Simulation summary

DD-RSH-CAM gives interstitial H in Ba2GeP2 (P21/c) (remark: further charges may be stable) a transition level above valence band (+1/-1) of 0.79 eV and a transition level below conduction band (+1/-1) of 0.23 eV.
DD-RSH-CAM predicts that interstitial H in TbSF (P4/nmm) (remark: 4f levels left out) has a transition level above valence band (+1/0) of 2.61 eV and a transition level below conduction band (+1/0) of 0.02 eV.
r2SCAN with HSE06 band edges gives O_i in BaO4Y2 (No. 62) (remark: further charges may be stable) a transition level above valence band (0/-1) of 2.62 eV, a transition level below conduction band (0/-1) of 2.22 eV, a transition level above valence band (-1/-2) of 2.72 eV and a transition level below conduction band (-1/-2) of 2.12 eV.
HSE06 predicts that Sn_In in AlCu2InSe4 (No. 121) has a transition level above valence band (+1/0) of 0.82 eV, a transition level below conduction band (+1/0) of 0.35 eV, a transition level above valence band (0/-1) of 1.15 eV and a transition level below conduction band (0/-1) of 0.03 eV.
r2SCAN+rVV10 with HSE06 band edges gives F_S in Hf2S6Te (No. 12) (4i position, fractional coordinates 0.49, 0, 0.74) (remark: further charges may be stable) a transition level above valence band (+1/-1) of 1.11 eV and a transition level below conduction band (+1/-1) of 0.64 eV.
DD-RSH-CAM predicts that V_O in Ba3In4O9 (No. 155) (remark: further charges may be stable; The perfect crystal gains by a distortion that a defect or a carrier set off in another calculation, so it is probably unstable at 0 K, and these numbers are for the undistorted form) has a transition level above valence band (+2/+1) of 3.39 eV, a transition level below conduction band (+2/+1) of 0.73 eV, a transition level above valence band (+1/0) of 3.51 eV and a transition level below conduction band (+1/0) of 0.61 eV.
HSE06 predicts that Si on B's site in CaB5O8(OH)·H2O (P21/c) (site 4e at 0.32 0.05 0.65) has a transition level above valence band (+1/-1) of 4.77 eV and a transition level below conduction band (+1/-1) of 2.55 eV.
DD-RSH-CAM gives Li_Sr in GeSe4Sr2 (No. 40) (site multiplicity 4, Wyckoff letter b, coordinates 0.25, 0.19, 0.45) (remark: further charges may be stable) a transition level above valence band (+1/0) of 0.51 eV, a transition level below conduction band (+1/0) of 2.78 eV, a transition level above valence band (0/-1) of 0.64 eV and a transition level below conduction band (0/-1) of 2.65 eV.